Compound & Space group & Functional & Energy separation ΔE to the next valence band [eV] \\
\hline
Zn$_2$GaPN$_4$ & I$\bar{4}$, No. 82 & r²SCAN & 0.95 \\